Computed values

1. Se atom substituted for the As of an As dangling bond backed by one As, one Ga and one In, near the interface of Al2O3 on As-terminated In0.5Ga0.5As(001), In0.5Ga0.5As side of interface 2 with Al2O3 (lower In0.5Ga0.5As(001) face, As-terminated), distance 1.3 Å: HSE (remark: one site in one model; shallow levels aren't counted) equilibrium defect charge state across the full band gap of In0.5Ga0.5As 0.00 e